Simulation summary

## decomposition of adsorbed C5H5 to adsorbed cyclo[CCHCHCHCH] and adsorbed H over Al/Ru-terminated RuAl(110)
rev-vdW-DF2 results
transition-state C–H bond length for the bond being broken: 1.59 angstrom
modulus of the imaginary harmonic frequency of the transition structure on a rigid slab: 828 1/cm
q_Bader(ads) at the TS: -0.49 e
zero-point energy correction to the forward activation energy: -0.13 eV

## polar o-HfO₂ with 6.25% of the cations replaced by Ba and 3.12% of the O sites left vacant as compensation, (111) film at +2% biaxial strain, one quasi-random Hf30Ba2O62 cell, lowest unconstrained path found for polarization reversal in 32 formula units
r2SCAN results
remark: not checked against measurements
barrier height for polarization switching: 51.9 meV per formula unit

## a-InGaZnO (In:Ga:Zn = 4:2:3), O atom (neighbours Ga at 1.97 Å (which has 5 O), Zn at 2.06 Å (5 O), In at 2.17 Å (6 O), In at 2.20 Å (5 O)), defect-free, quenched sample 6, 1 eV broadening, energy scale calibrated to ZnO's measured peak
r2SCAN with half a core hole results
remark: not checked against measurements; a learned potential made the glass
oxygen K-edge photoabsorption cross section at peak 1 of 3: 1.07 Mb
O K-edge XAS intensity at the top of peak 2 of 3 (as a cross section): 0.80 Mb
photoabsorption cross-section σ at the 3rd of 3 O K-edge peaks: 0.90 Mb

## rutile SnO2 (P42/mnm), Mo on Sn's site, charge +1, spin 1/2, about D2h symmetry, nucleus: O with 1 Mo at 1.95 Å and 2 Sn at 2.15 Å, 1.95 Å from the atom with the most spin, mean of 2 alike
HSE06 results
isotropic ¹⁷O hyperfine constant A_iso: 2.68 MHz
¹⁷O anisotropic hfi parameter (A∥ − a)/2: 1.51 MHz
¹⁷O quadrupole coupling constant: 3.81 MHz
η_EFG: 0.01
Voronoi atomic spin population ρ: -0.011 electrons
spin-up minus spin-down s occupation in the atom's PAW sphere: -0.001 electrons

## homogeneous gas reaction in which Ta(CH₃O)₅ and AlCl₃ swap ligands to yield Ta(CH₃O)₄Cl and Al(CH₃O)Cl₂
PW6B95-D3(BJ)//ωB97X-D3(BJ) results
remark: not checked against measurements
reaction enthalpy ΔHr (298 K): -18.4 kJ/mol

## indium zinc oxide (amorphous, 5 In per 1 Zn), O atom (bonded to 3 In and 1 Zn at 2.08 to 2.32 Å), defect-free, quenched sample 7
r2SCAN results
remark: such values missed their lab check; a learned potential made the glass
¹⁷O C_Q: 1.82 MHz
quadrupolar asymmetry: 0.85

## N₂ adsorbed on the MeCp-precovered Ru(0001) surface (1.9 MeCp/nm²), 1.59 nm² cell
rev-vdW-DF2 results
shortest N–Ru bond length between adsorbate and surface: 1.94 angstrom
length of the N–N bond in the adsorbed state: 1.13 angstrom

## GaN, Zn_{Ga}-Fᵢ complex, in its lowest form at each charge
HSE06 results
remark: the pair may not be bound; not checked against measurements
lowest eigenvalue of the elastic dipole tensor in charge state -2, with the Fermi level at the VBM (positive for lattice expansion): 11.9 eV
middle of the three eigenvalues of the elastic dipole P, charge state q = -2, Fermi level pinned at the VBM, P > 0 for expansion: 13.0 eV
largest eigenvalue of the defect force-dipole tensor at charge -2, with the Fermi level at the valence band edge (positive when the defect expands the lattice): 16.0 eV